Crystal  Symmetry  Case  Method  Remark  Result
tetragonal Co3CrLa2P4  P-4m2  -  DFT-PBEsol  doubtful  density of states within about 0.2 eV of the Fermi energy 0.460 states/eV per atom
tetragonal Ag2CaSnTe4  I-42m  -  DFT-r2SCAN  -  effective mass of electrons 0.19 m0
orthorhombic AlBiPd6  Amm2  -  DFT-HSE06  -  calculated VBM–CBM gap 0.00 eV
Mn4GaC2As  P-6m2  -  SCAN  -  net spin moment 1.13 μB/atom
monoclinic P4TaTi3  C2  -  DFT-r2SCAN  -  cell length a 4.677 Å; lattice parameter b 11.41 Å; cell length c 4.676 Å; calculated density 5.968 g/cm³; average nearest-neighbor distance 2.495 Å; cell angle beta (conventional cell) 90.30 degrees
MgPt2Al  P4/mmm  +0.5% uniaxial strain along [001]  MS0  -  mean atomic volume 14.7 Å³/atom
cubic Cl6Cs2InLi  Fm-3m  -  DFT-PBEsol  -  effective mass of electrons 0.48 m0
trigonal BeCd7S6Se2  P3m1  -  SevenNet-0 (machine-learned potential)  -  c44 7.97 GPa; isotropic Poisson ratio (VRH) 0.402; longitudinal acoustic velocity (polycrystalline average) 3.815 km s⁻¹; transverse sound velocity v_t of the polycrystalline aggregate 1.547 km s⁻¹; Debye temperature Θ_D from the average sound velocity 177.1 K
trigonal ytterbium oxyselenide  P-3m1  external pressure of 3 GPa  DFT-HSE06  doubtful: two programs disagree under PBEsol; 4f levels left out  calculated VBM–CBM gap 3.09 eV
monoclinic Ag2GaGeInO6  C2  -  LAK  -  strong-absorption edge at α = 10 × 10⁴ cm⁻¹ 4.106 eV; reflectivity R(λ = 589 nm) 11.88 %; n(589 nm) 2.052; k (589 nm) 0.002; n(193 nm) 1.681; k (193 nm) 0.890
Al5N2PAs2  Imm2  -  PET-MAD-S 1.6 (machine-learned potential)  -  G_VRH 59.99 GPa; aggregate Young's modulus Y (VRH) 150.8 GPa; isotropic Poisson ratio (VRH) 0.257; H_V (empirical estimate) 9.058 GPa; longitudinal acoustic velocity (polycrystalline average) 7.279 km s⁻¹; transverse sound velocity v_t of the polycrystalline aggregate 4.161 km s⁻¹
tetragonal AuGaSrZn2  I4mm  -  DFT-PBEsol  -  lowest zone-center optical phonon frequency (negative if imaginary) 52.73 cm⁻¹
tetragonal Ge2N4Si  I-42d  +2% [001] uniaxial strain, lateral dimensions fixed  evGW0@PBEsol  -  calculated VBM–CBM gap 4.32 eV
triclinic Cl3CoFeI  P1  -  PET-OMat-S (machine-learned potential)  without LO-TO splitting  maximum zone-center phonon frequency (no LO-TO splitting) 292 cm⁻¹
rhombohedral CrGeMn2S6  R3  +1.5% [0001] uniaxial strain  SOGGA11  -  density of states within about 0.2 eV of the Fermi energy 0.471 states/eV per atom; degree of spin polarisation around E_F -90.72 %; largest local magnetic moment (spin contribution) 2.441 μ_B
orthorhombic C2H6Br5SeTa  Cmc21  external pressure of 2 GPa  PET-OMat-S+D3(BJ) (machine-learned potential)  -  mean atomic volume 17.3 Å³/atom